Calculated properties

HSE06 hybrid DFT predicts that Se replacing O in m-hafnium oxide (charge -1, spin 1/2, on the O site with 3 Hf at a mean 2.08 Å, about C1 symmetry, nucleus: O with 4 Hf at 2.13 to 2.27 Å, 2.13 Å from the atom with the most spin) has a Fermi contact hyperfine coupling a_iso of ¹⁷O of 0.93 MHz, an axial component of the ¹⁷O hyperfine tensor, (A∥ − A_iso)/2 of -6.33 MHz, a ¹⁷O CQ of -0.40 MHz, a η_EFG of 0.40, a ∫(ρ↑ − ρ↓) dV over the atom's Voronoi cell of 0.076 electrons and a p contribution to the site's PAW-sphere spin magnetisation of 0.014 electrons.
DD-PBE0 on HSE06 geometries predicts that F replacing O paired with Al replacing Ti in anatase titanium dioxide (I41/amd) (charge +1, spin 1/2, about C1 symmetry, nucleus: O with 1 Al at 1.94 Å and 2 Ti at 2.07 to 2.28 Å, with the most spin) (remark: a lower, rearranged state exists) has a Fermi contact hyperfine coupling a_iso of ¹⁷O of -43.3 MHz, an axial component of the ¹⁷O hyperfine tensor, (A∥ − A_iso)/2 of -126 MHz, a ¹⁷O CQ of -14.0 MHz and a ∫(ρ↑ − ρ↓) dV over the atom's Voronoi cell of 0.854 electrons.
r2SCAN on HSE06 geometries gives Mg replacing Al paired with Cl replacing O in sapphire (alumina) (charge +1, spin 1/2, about C1 symmetry, nucleus: O with 3 Al at 1.85 to 1.96 Å and 1 Mg at 2.22 Å, 2.65 Å from the atom with the most spin) (remark: this charge is never the stable one; in a test radical the isotropic part was over 25% off the all-electron value) a Fermi contact hyperfine coupling a_iso of ¹⁷O of -5.96 MHz and an axial component of the ¹⁷O hyperfine tensor, (A∥ − A_iso)/2 of -6.50 MHz.
PBEsol on HSE06 geometries predicts that a missing O atom paired with Ga replacing Hf in HZO (HfZrO4) (Pc) (polar orthorhombic phase, Hf and Zr in alternate (001) planes, charge 0, spin 1/2, on the O site with 2 Hf and 1 Zr at a mean 2.11 Å, about C1 symmetry, nucleus: O with 1 Ga at 1.99 Å and 2 Zr at 2.01 to 2.13 Å, 1.99 Å from the atom with the most spin) (remark: this charge is never the stable one) has a Fermi contact hyperfine coupling a_iso of ¹⁷O of -25.7 MHz, an axial component of the ¹⁷O hyperfine tensor, (A∥ − A_iso)/2 of -6.14 MHz, a ¹⁷O CQ of -2.49 MHz and a ∫(ρ↑ − ρ↓) dV over the atom's Voronoi cell of 0.045 electrons.
r2SCAN on HSE06 geometries predicts that a missing O atom paired with F replacing O in rutile germanium dioxide (P42/mnm) (charge 0, spin 1/2, about C2v symmetry, nucleus: O with 3 Ge at 1.84 to 1.99 Å, 1.99 Å from the atom with the most spin, mean of 4 alike) (remark: in a test radical the isotropic part was over 25% off the all-electron value) has a Fermi contact hyperfine coupling a_iso of ¹⁷O of -70.3 MHz and an axial component of the ¹⁷O hyperfine tensor, (A∥ − A_iso)/2 of -7.37 MHz.
HSE06 hybrid DFT predicts that Ag on Zn's site next to Al on Zn's site in wurtzite ZnO (P63mc) (charge +1, spin 1/2, about C1 symmetry, nucleus: O with 3 Zn at 1.95 to 1.97 Å and 1 Ag at 2.10 Å, 2.1 Å from the atom with the most spin) has a Fermi contact hyperfine coupling a_iso of ¹⁷O of -21.7 MHz, an axial component of the ¹⁷O hyperfine tensor, (A∥ − A_iso)/2 of -24.5 MHz, a ¹⁷O CQ of -2.28 MHz, a η_EFG of 0.16, a ∫(ρ↑ − ρ↓) dV over the atom's Voronoi cell of 0.145 electrons and a l = 0 projected spin population in the atom's PAW sphere of 0.004 electrons.
HSE06 hybrid DFT gives Fe replacing La in hexagonal lanthanum oxide (P-3m1) (charge +1, spin 3, about Cs symmetry, nucleus: O with 5 La at 2.68 to 2.80 Å and 4 O at 2.97 to 3.02 Å, 3.31 Å from the atom with the most spin) a Fermi contact hyperfine coupling a_iso of ¹⁷O of -6.71 MHz, an axial component of the ¹⁷O hyperfine tensor, (A∥ − A_iso)/2 of -21.0 MHz, a ¹⁷O CQ of -15.8 MHz, a η_EFG of 0.01, a ∫(ρ↑ − ρ↓) dV over the atom's Voronoi cell of 0.879 electrons and a l = 0 projected spin population in the atom's PAW sphere of 0.012 electrons.
r2SCAN on HSE06 geometries predicts that Ga on Mg's site next to a vacancy of Mg in MgO (Fm-3m) (charge 0, spin 1/2, about Cs symmetry, nucleus: O with 5 Mg at 2.00 to 2.06 Å, 3.05 Å from the atom with the most spin, mean of 2 alike) (remark: HSE06, which gave the structure, may spread the hole too far; in a test radical the isotropic part was over 25% off the all-electron value) has a Fermi contact hyperfine coupling a_iso of ¹⁷O of -6.81 MHz and an axial component of the ¹⁷O hyperfine tensor, (A∥ − A_iso)/2 of -9.31 MHz.
r2SCAN on HSE06 geometries predicts that Al on Si's site next to O on N's site in Si2N2O (Cmc21) (charge -1, spin 1/2, about C1 symmetry, nucleus: O with 2 Si at 1.62 to 1.63 Å, 1.62 Å from the atom with the most spin) (remark: this charge is never the stable one; in a test radical the isotropic part was over 25% off the all-electron value) has a Fermi contact hyperfine coupling a_iso of ¹⁷O of -43.5 MHz and an axial component of the ¹⁷O hyperfine tensor, (A∥ − A_iso)/2 of -14.7 MHz.
r2SCAN on HSE06 geometries predicts that Sn on Si's site next to interstitial Li in alpha-quartz SiO2 (P3221) (charge 0, spin 1/2, about C1 symmetry, nucleus: O with 1 Si at 1.60 Å, 1 Li at 1.83 Å and 1 Sn at 2.11 Å, 2.11 Å from the atom with the most spin) (remark: in a test radical the isotropic part was over 25% off the all-electron value) has a Fermi contact hyperfine coupling a_iso of ¹⁷O of -133 MHz and an axial component of the ¹⁷O hyperfine tensor, (A∥ − A_iso)/2 of -26.5 MHz.
PBEsol on HSE06 geometries predicts that Ta replacing Zr paired with La replacing Zr in baddeleyite (zirconia) (charge -1, spin 1/2, about C1 symmetry, nucleus: O with 3 Zr at 2.09 to 2.36 Å, 1 Ta at 2.23 Å and 1 O at 2.39 Å, 2.23 Å from the atom with the most spin) has a Fermi contact hyperfine coupling a_iso of ¹⁷O of 0.78 MHz, an axial component of the ¹⁷O hyperfine tensor, (A∥ − A_iso)/2 of -2.97 MHz and a ∫(ρ↑ − ρ↓) dV over the atom's Voronoi cell of 0.034 electrons.
DD-PBE0 on HSE06 geometries gives Fe replacing Ga paired with Ca replacing Ga in monoclinic gallium oxide (charge -1, spin 5/2, on the Ga site with 6 O at a mean 2.00 Å and the Ga site with 6 O at a mean 2.00 Å, about C1 symmetry, nucleus: O with 2 Ga at 1.83 to 1.85 Å and 1 Fe at 1.99 Å, 1.99 Å from the atom with the most spin) a Fermi contact hyperfine coupling a_iso of ¹⁷O of -15.6 MHz, an axial component of the ¹⁷O hyperfine tensor, (A∥ − A_iso)/2 of -1.92 MHz, a ¹⁷O CQ of 6.06 MHz and a ∫(ρ↑ − ρ↓) dV over the atom's Voronoi cell of 0.093 electrons.
PBEsol on HSE06 geometries predicts that Hf replacing Y paired with Ca replacing Y in cubic yttrium oxide (Ia-3) (charge +1, spin 1/2, on the Y site with 6 O at a mean 2.28 Å and the Y site with 6 O at a mean 2.28 Å, about C1 symmetry, nucleus: O with 4 Y at 2.26 to 2.35 Å, 2.83 Å from the atom with the most spin) has a Fermi contact hyperfine coupling a_iso of ¹⁷O of -5.00 MHz, an axial component of the ¹⁷O hyperfine tensor, (A∥ − A_iso)/2 of -15.0 MHz, a ¹⁷O CQ of -1.79 MHz and a ∫(ρ↑ − ρ↓) dV over the atom's Voronoi cell of 0.100 electrons.
HSE06 hybrid DFT predicts that Mg replacing In paired with Mg replacing In in bixbyite indium oxide (Ia-3) (charge -1, spin 1/2, on the In site with 6 O at a mean 2.18 Å and the In site with 6 O at a mean 2.19 Å, about C1 symmetry, nucleus: O with 3 In at 2.14 to 2.20 Å and 1 Mg at 2.18 Å, 2.8 Å from the atom with the most spin) (remark: this charge is never the stable one) has a Fermi contact hyperfine coupling a_iso of ¹⁷O of -4.67 MHz, an axial component of the ¹⁷O hyperfine tensor, (A∥ − A_iso)/2 of -7.10 MHz, a ¹⁷O CQ of 3.75 MHz, a η_EFG of 0.69, a ∫(ρ↑ − ρ↓) dV over the atom's Voronoi cell of 0.038 electrons and a l = 0 projected spin population in the atom's PAW sphere of 0.001 electrons.